Compound	Space group	System	Method	Remark	Electron effective mass [m_e]
trigonal ordered Mg0.375Zn0.625O	P3m1	-	DFT-PBE	-	0.25
monoclinic Li8SrMgB4O12	P2/m	-	DFT-PBE	-	0.58
rhombohedral ordered Sc0.6Ga0.2Al0.2N	R3m	-	DFT (LDA)	-	0.39
In2ScAlN4	Cm	-	vdW-DF2	-	0.20
orthorhombic BaAg2SnS4	I222	+6.75% shear, axes [100] and [010]	revPBE	-	0.35
trigonal ordered GaP0.5As0.5	P3m1	-	DFT-PBE	-	0.08
GeSi2N4	Pm	+1% uniaxial strain along [100]	GFN1-xTB (tight binding)	doubtful	1.26
tetragonal YIn4N5	I4/m	keeping the YSc4N5 lattice	DFT-PBEsol	-	0.14